When a 2D slab of AgInI4 (P2/m, no. 10) (1L) is calculated with r2SCAN meta-GGA, the calculated VBM–CBM gap is 1.0 eV.
When TaWO4 (Pmmm, no. 47) is calculated with DFT-LDA, the density of states N(E) averaged over approximately E_F ± 0.4 eV is 0.403 states/eV per atom.
When Bi substituting for Si (site 1 of 2) in alpha-Si3N4 (P31c) (1 in 12) is calculated with DFT-LDA, the M_tot per cell is 0.999 μB and the largest on-site spin moment is 0.151 μB.
When a neutral Si vacancy (site 1 of 2) in HfSnSi2O8 (I-4m2, no. 119) (36-atom host supercell, chemical potentials taken from the elemental phases) is calculated with MACE-MPA-0+D3(BJ) (machine-learned potential), the defect formation energy is 14.8 eV.
When BaAg2S2 (P-3m1, no. 164) is calculated with PET-OMat-S+D3(BJ) (machine-learned potential), the formation energy is -0.9 eV/atom.
We ran DFT (PBEsol) on the (0001) surface of α-Ga2O3 (R-3c) (9.0 Å film) and found that its surface energy γ is 1.1 J/m^2.
When a 2D slab of CrSBr (Pmmn, no. 59) (2 layers thick) is calculated with rev-vdW-DF2, the E_vac − E_CBM is 5.5 eV.
We ran DFT (PBE) on B2 CoFe (Pm-3m) and found that its unit-cell parameter a is 2.845 angstrom, its D_calc is 8.275 g/cm^3, its mean nearest-neighbour (NN) spacing is 2.464 angstrom and its shortest interatomic distance is 2.464 angstrom. Experimentally, it has a = 2.856 Å (wairauite) and a density of 8.23 g/cm³ (wairauite, calculated from X-ray cell).
When the (110) surface plane of cubic Na3Bi (thickness t = 10.7 Å) is calculated with DFT (PBEsol), the surface energy γ is 0.4 J/m^2.
When Pb substituting for Ba in Ba2ZrTiO6 (Fm-3m) (1 in 8) is calculated with PET-MAD-S 1.6 (machine-learned potential), the substitution energy E_sub is 4.6 eV.
We ran DFT (PBEsol) on In on the Ti site in rhombohedral BaTiO3 (1 of 7 replaced) (remark: doubtful) and found that its M_tot per cell is 0.931 μB.
We ran DFT (PBE) on the (010) surface plane of BaSb2 (C2/m, no. 12) (thickness t = 7.7 Å) and found that its mean nearest-neighbour (NN) spacing is 3.132 angstrom, its extent of the slab's atomic coordinates along the surface normal is 5.024 angstrom and its shortest interatomic distance is 2.862 angstrom.